DFT-HSE06 predicts that a sulfur dopant on a silicon site in 4H-silicon carbide (4H polytype, charge -1, spin 1/2, on the quasi-cubic site of Si, about Cs symmetry, nucleus: C with 4 Si at 1.88 to 1.92 Å, 3.14 Å from the atom with the most spin) has a carbon-13 contact hyperfine coupling of 42.2 MHz, a b(¹³C) (where A∥ = a + 2b) of 0.89 MHz, a Voronoi atomic spin population ρ of 0.012 electrons, a local s-channel spin population (PAW-sphere projection) of 0.006 electrons and a p-orbital spin population in the atom's PAW sphere of 0.004 electrons. DD-PBE0 on HSE06 geometries predicts that B on C's site next to B on C's site in C (Fd-3m) (charge -1, spin 1/2, about D3d symmetry, nucleus: C with 4 C at 1.53 to 1.55 Å, 2.54 Å from the atom with the most spin, mean of 12 alike) has a carbon-13 contact hyperfine coupling of -0.09 MHz, a b(¹³C) (where A∥ = a + 2b) of 0.58 MHz and a Voronoi atomic spin population ρ of 0.002 electrons.